Computed values

compound & symmetry & system & method & remark & result \\
\hline
amorphous 1:3:2 indium-gallium-zinc oxide & - & O atom (neighbours Ga at 1.86 Å (which has 4 O), Ga at 1.91 Å (4 O), Zn at 1.98 Å (4 O), Ga at 2.29 Å (6 O); 3.93 Å from the defect) at interstitial H (charge -1; as H on metal; nearest metals In at 1.7 Å, Zn at 1.9 Å, Ga at 2.3 Å, Ga at 2.9 Å and In at 3.3 Å) & HSE06 ΔSCF on r²SCAN geometries & not checked against measurements; a learned potential made the glass; usually not the lowest form at this charge; without the cell's charged background, about 0.2 eV higher per unit of positive charge & core-level O 1s binding-energy shift (relative to its element's mean in the defect-free film) 0.06 eV \\
amorphous In-Zn-O with In:Zn = 1:3 & - & O atom (neighbours Zn at 1.87 Å (which has 3 O), Zn at 2.00 Å (5 O), Zn at 2.01 Å (4 O), In at 2.26 Å (6 O); 3.16 Å from the defect) at an O vacancy (charge 0; the missing O was bonded to 1 In and 3 Zn; nearest metals Zn at 1.7 Å, Zn at 1.8 Å, In at 2.0 Å, Zn at 2.4 Å and In at 3.3 Å) & LAK ΔSCF on r²SCAN geometries & not checked against measurements; a learned potential made the glass & core-level O 1s binding-energy shift (relative to its element's mean in the defect-free film) 0.06 eV \\
InGaZnO4 (amorphous, low density, 5.53 g/cm³) & - & O atom (neighbours Ga at 1.94 Å (which has 5 O), Zn at 2.01 Å (4 O), In at 2.12 Å (5 O), In at 2.20 Å (5 O); 3.3 Å from the defect) at interstitial H (charge -1; as H on metal; nearest metals Zn at 1.6 Å, Zn at 1.7 Å, In at 3.2 Å, In at 3.4 Å and Zn at 3.4 Å) & r²SCAN ΔSCF & not checked against measurements; a learned potential made the glass; usually not the lowest form at this charge; without the cell's charged background, about 0.2 eV higher per unit of positive charge & core-level O 1s binding-energy shift (relative to its element's mean in the defect-free film) -0.05 eV \\
amorphous 1:4:1 indium-gallium-zinc oxide & - & O atom (neighbours Ga at 1.86 Å (which has 4 O), In at 2.06 Å (5 O), In at 2.15 Å (5 O)), pristine, quenched model 1 & HSE06 ΔSCF on r²SCAN geometries & not checked against measurements; a learned potential made the glass & core-level O 1s binding-energy shift (relative to its element's mean in the defect-free film) -0.02 eV \\
non-crystalline Ga2O3 & - & O atom (neighbours Ga at 1.83 Å (which has 4 O), Ga at 1.92 Å (5 O), Ga at 1.93 Å (4 O)), pristine, quenched model 2 & HSE06 ΔSCF on r²SCAN geometries & not checked against measurements; a learned potential made the glass & core-level O 1s binding-energy shift (relative to its element's mean in the defect-free film) 0.24 eV \\
SiO2 on Si(001) & - & O atom (bonded to 1 B at 1.37 Å and 1 Si at 1.65 Å with an angle of 131°; bonded to the added B; 2.0 Å into the amorphous SiO2 from the interface) at a Si dangling bond (backed by three O) with B in place of the Si (charge 0; 3.3 Å into the amorphous SiO2 from the interface) in a stack & HSE06 ΔSCF & atoms' shifts narrowly missed their lab check; one small model of the interface & core-level O 1s binding-energy shift (relative to the same atom without the defect) 0.34 eV \\
TiO2(001) (anatase, hydroxylated, terminal OH at 4.7 nm⁻²) & - & O atom (in C9H21O6Ti; bonded to C and O; accepting an H bond from O) of the adsorbed product of the step O-Ti(OiPr)3* + O3 → O-Ti(OiPr)2(OCMe2-OOOH)* (earlier: Ti(OiPr)4 binds at O-H and loses OiPr as iPrOH), adsorption density 0.78 nm⁻² & PBEsol ΔSCF on r²SCAN+rVV10 geometries & not checked against measurements; the real surface's full reconstruction is left out; the product may have lower forms & core-level O 1s binding-energy shift (relative to O bonded to O in gaseous O3) -3.51 eV \\
amorphous 4:2:3 indium-gallium-zinc oxide & - & O atom (of a hydroxyl; neighbours Zn at 1.98 Å (which has 4 O), In at 2.17 Å (5 O), In at 2.58 Å (5 O); H at 0.982 Å; 0.98 Å from the defect) at interstitial H (charge +1; as a hydroxyl; nearest metals Zn at 2.5 Å, In at 2.6 Å, In at 2.9 Å, In at 3.1 Å and Ga at 3.2 Å) & LAK ΔSCF on r²SCAN geometries & a learned potential made the glass; without the cell's charged background, about 0.2 eV higher per unit of positive charge & core-level O 1s binding-energy shift (relative to its element's mean in the defect-free film) 1.99 eV \\
amorphous Al2O3 on amorphous In3GaZn2O8 & - & O atom (bonded to 2 Al at 1.72 to 1.93 Å and 1 In at 2.11 Å; 2.4 Å from the defect's centre; 0.9 Å into the amorphous Al2O3 from the interface) at an O vacancy (charge +2; 0.1 Å into the amorphous In3GaZn2O8 from the interface) in a stack & r²SCAN ΔSCF on HSE06 geometries & atoms' shifts narrowly missed their lab check; one small model of the interface; includes a wider rearrangement of the stack; atoms move off their sites & core-level O 1s binding-energy shift (relative to the same atom without the defect) 0.81 eV \\
clean (111) surface of rhodium & - & O atom (bonded to C and Si) of intact adsorbed Si(OEt)4, adsorption density 1.01 nm⁻² & r²SCAN ΔSCF on r²SCAN+rVV10 geometries & not checked against measurements; the hole is probably overscreened in this small cell; a charge-transfer final state, so the main line may lie higher & core-level O 1s binding-energy shift (relative to O bonded to C and Si in gaseous Si(OEt)4, after adding the adsorbate-free surface's work function) 1.09 eV; final-state (screening) part of the O 1s shift (relative to O bonded to C and Si in gaseous Si(OEt)4, after adding the adsorbate-free surface's work function) -1.37 eV \\
alpha-Al2O3 & R-3c & C on O's site next to interstitial H, charge +1, atom: O with 1 C at 1.71 Å and 3 Al at 1.84 to 2.04 Å, 1.7 Å from the defect & HSE06 ΔSCF on r²SCAN geometries & such values missed their lab check & core-level O 1s binding-energy shift (relative to the perfect crystal) 1.38 eV \\
adsorbate-free (100) surface of Si0.5Ge0.5 with p(2×2)-ordered tilted dimers & - & O atom (bonded to H and C) of intact adsorbed hexafluoroacetylacetone (enol), adsorption density 0.82 nm⁻² & PBEsol ΔSCF on r²SCAN+rVV10 geometries & not checked against measurements; one random arrangement of the alloy & core-level O 1s binding-energy shift (relative to O bonded to H and C in gaseous Hhfac) -2.64 eV \\
Si(100)-(2×1):H,OH with one of each on every dimer and all OH along the same edge of the row & - & O atom (in C2H4O2; bonded to C, and to Si of the surface) of reacted acetic acid (inserted into a surface Si-Si bond), adsorption density 0.85 nm⁻² & HSE06 ΔSCF on r²SCAN+rVV10 geometries & not checked against measurements; other products may be lower & core-level O 1s binding-energy shift (relative to O bonded to C in gaseous AcOH) -2.04 eV \\
amorphous 1:3:6 indium-gallium-zinc oxide & - & O atom (of a hydroxyl; neighbours Zn at 2.03 Å (which has 4 O), Zn at 2.11 Å (5 O), In at 2.28 Å (5 O); H at 1.002 Å; 1.0 Å from the defect) at interstitial H (charge +1; as a hydroxyl; nearest metals Zn at 2.4 Å, Zn at 2.5 Å, Zn at 2.7 Å, Ga at 2.9 Å and In at 2.9 Å) & r²SCAN ΔSCF & a learned potential made the glass; without the cell's charged background, about 0.2 eV higher per unit of positive charge & core-level O 1s binding-energy shift (relative to its element's mean in the defect-free film) 1.37 eV \\
bare C54-TiSi2(001) & - & O atom (bonded to 2 H, and to Ti of the surface) of intact adsorbed H2O, coverage 0.64 per nm² & RPBE ΔSCF on r²SCAN+rVV10 geometries & not checked against measurements; the thin slab distorts; the surface is metastable, as it has a lower form & core-level O 1s binding-energy shift (relative to O bonded to 2 H in gaseous H2O, after adding the adsorbate-free surface's work function) -2.09 eV \\
amorphous In-Ga-O with In:Ga = 1:1 & - & O atom (of a hydroxyl; neighbours In at 2.18 Å (which has 6 O), In at 2.24 Å (6 O), In at 2.61 Å (5 O); H at 0.975 Å; 0.97 Å from the defect) at interstitial H (charge -1; as a hydroxyl; nearest metals In at 2.4 Å, In at 2.5 Å, Ga at 2.8 Å, In at 2.9 Å and In at 3.0 Å) & r²SCAN ΔSCF & a learned potential made the glass; it may ionize in a larger cell; metals trap two of the electrons, and in HSE06 such forms are almost never as stable as charge +1; includes a lasting rearrangement of the glass; without the cell's charged background, about 0.2 eV higher per unit of positive charge & core-level O 1s binding-energy shift (relative to its element's mean in the defect-free film) 0.75 eV \\
amorphous HfO2 on amorphous Al2O3 & - & O atom (bonded to 3 Al at 1.78 to 1.91 Å; 5.5 Å into the amorphous Al2O3 from the interface) in a stack & r²SCAN ΔSCF on HSE06 geometries & atoms' shifts narrowly missed their lab check; one small model of the interface; the band offset between the layers probably has the wrong sign & core-level O 1s binding-energy shift (relative to the mean line inside the amorphous HfO2) 0.92 eV \\
non-crystalline Al2O3 layer over a non-crystalline InGaZn4O7 underlayer & - & O atom (bonded to 1 Al at 1.78 Å, 1 Ga at 1.84 Å and 1 Zn at 2.03 Å; 3.4 Å from the defect's centre; 1.2 Å into the amorphous InGaZn4O7 from the interface) at an O vacancy with added NH (charge 0; at the interface) in a stack & PBEsol ΔSCF on HSE06 geometries & atoms' shifts narrowly missed their lab check; one small model of the interface; includes a wider rearrangement of the stack; atoms move off their sites & core-level O 1s binding-energy shift (relative to the mean line inside the amorphous InGaZn4O7 without the defect) -0.15 eV; initial-state part of the O 1s shift (relative to the mean line inside the amorphous InGaZn4O7 without the defect) -0.80 eV; final-state (screening) part of the O 1s shift (relative to the mean line inside the amorphous InGaZn4O7 without the defect) 0.65 eV \\
amorphous HfO2 and amorphous SiO2 between TiN(001) electrodes with 1.7 more O per nm² & - & O atom (bonded to 1 Al at 1.86 Å and 2 Hf at 2.07 to 2.09 Å; bonded to the added Al; 1.9 Å into the amorphous HfO2 from the electrode's outer plane) at Al on Ti's site (in the electrode's outer plane against the amorphous HfO2) in a stack & PBEsol ΔSCF on r²SCAN geometries & atoms' shifts narrowly missed their lab check; one small model of the interface & core-level O 1s binding-energy shift (relative to the same atom without the defect) 0.25 eV; initial-state part of the O 1s shift (relative to the same atom without the defect) -0.14 eV; final-state (screening) part of the O 1s shift (relative to the same atom without the defect) 0.39 eV \\
alpha-quartz SiO2 & P3221 & As on Si's site next to N on O's site, charge 0, atom: O with 1 Si at 1.64 Å and 1 As at 1.72 Å, 1.7 Å from the defect & HSE06 ΔSCF on r²SCAN geometries & such values missed their lab check & core-level O 1s binding-energy shift (relative to the perfect crystal) 0.25 eV \\
amorphous Ga-Zn oxide (Ga:Zn = 1:2) & - & O atom (neighbours Ga at 1.87 Å (which has 4 O), Ga at 1.91 Å (4 O), Zn at 2.00 Å (4 O), Zn at 2.38 Å (5 O)), defect-free, quenched sample 2 & HSE06 ΔSCF on r²SCAN geometries & not checked against measurements; a learned potential made the glass & core-level O 1s binding-energy shift (relative to its element's mean in the defect-free film) 0.35 eV \\
non-crystalline Al2O3 layer over a non-crystalline SiO2 underlayer & - & O atom (bonded to 3 Al at 1.75 to 1.88 Å; 5.2 Å into the amorphous Al2O3 from the interface) in a stack & r²SCAN ΔSCF on HSE06 geometries & atoms' shifts narrowly missed their lab check; one small model of the interface & core-level O 1s binding-energy shift (relative to the mean line inside the amorphous Al2O3) 0.00 eV \\
orthorhombic Hf0.5Zr0.5O2(100) on amorphous SiO2 & - & O atom (bonded to 1 Si at 1.65 Å, 1 Hf at 2.22 Å and 1 Zr at 2.30 Å; 3.8 Å from the defect's centre; at the interface) at an O vacancy (charge +2; 0.4 Å into the orthorhombic Hf0.5Zr0.5O2 from the interface) in a stack & HSE06 ΔSCF & atoms' shifts narrowly missed their lab check; one small model of the interface; the alloy is an ordered stand-in; atoms move off their sites & core-level O 1s binding-energy shift (relative to the same atom without the defect) 1.08 eV \\
wurtzite ZnO & P63mc & S on O's site next to S on O's site, charge +2, atom: O with 4 Zn at 1.86 to 2.03 Å, 3.3 Å from the defect & PBEsol ΔSCF on r²SCAN geometries & such values missed their lab check & core-level O 1s binding-energy shift (relative to the perfect crystal) 0.89 eV \\